Calculated properties

r2SCANh predicts that ordered Hg$_{0.5}$Zn$_{0.5}$S (No. 122) has a calculated band gap of 1.58 eV. DFT-HSE06 predicts that ordered LiTa$_{0.125}$Nb$_{0.875}$O$_{3}$ (No. 146) has a calculated band gap of 5.15 eV.